Rh2Cu7 in P-31m was studied in SevenNet-l3i5 (machine-learned potential), where its lowest zone-centre optic mode frequency (negative when imaginary) equals 70.68 1/cm.
Mn2CrGaO6 in R3 was studied in PET-OMat-S (machine-learned potential), where its lowest zone-centre optic mode frequency (negative when imaginary) equals 153.0 1/cm.
Within Stillinger-Weber (force field), Cd5ZnS5Te in P3m1 is found to have a lowest zone-centre optic mode frequency (negative when imaginary) of 38.30 1/cm.
CsAlS2 in R-3m was studied in PBEsol, where its lowest zone-centre optic mode frequency (negative when imaginary) equals 70.32 1/cm.
MnFe4Ni3 in C2 was studied in PET-OMat-S (machine-learned potential), where its lowest zone-centre optic mode frequency (negative when imaginary) equals 135.2 1/cm.
Within MACE-MPA-0 (machine-learned potential), KAuCl4 in C2/c is found to have a lowest zone-centre optic mode frequency (negative when imaginary) of 23.86 1/cm.
Within PBEsol, UPAs in P4/nmm is found to have a lowest zone-centre optic mode frequency (negative when imaginary) of 73.64 1/cm.
Within PBEsol, Sc4TaCd5 in P4/mmm is found to have a lowest zone-centre optic mode frequency (negative when imaginary) of 54.89 1/cm.
Within PET-OMat-S (machine-learned potential), AuHg2AlSe4 in I-42m is found to have a lowest zone-centre optic mode frequency (negative when imaginary) of 14.14 1/cm.
Within PET-OMAD-S (machine-learned potential), Zn2PAs3 in Cmc2_1 is found to have a lowest zone-centre optic mode frequency (negative when imaginary) of 44.50 1/cm.
Within PBEsol, Sc3HfAg4 in P4/mmm is found to have a lowest zone-centre optic mode frequency (negative when imaginary) of 52.78 1/cm.
Within PBEsol, LaPd2Sb in Fm-3m is found to have a lowest zone-centre optic mode frequency (negative when imaginary) of 44.85 1/cm.